First-principles data

At the PET-MAD-S 1.6 (machine-learned potential) level, Ga2Cu4N (#141) (remark: doubtful: it relaxed to a cell whose proportions differ from the given one's by over 8%) shows a lowest Γ-point phonon frequency excluding acoustic modes (imaginary reported as negative) of 42.96 1/cm.